Calculated properties

With r2SCAN+rVV10, we obtain for bcc Na(110)/cubic ZnSe(110) a shortest distance across of 2.82 Å and an interface dipole of -1.23 eV.

Calculations on cubic PdCu3(111)/rhombohedral InSe(0001) with r2SCAN+rVV10 yield a shortest distance across of 2.44 Å and an interface dipole of 0.362 eV.

Calculations on P4/mmm MnPt(101) on P63/mmc Ti3Al(10-10) with r2SCAN+rVV10 yield a work of separation of 4.33 J/m², a shortest distance across of 2.61 Å and a contact potential of 1.44 eV.

With r2SCAN+rVV10, we obtain for orthorhombic SrZrO3(010)/orthorhombic Sr2In2O5(100) a shortest distance across of 2.04 Å.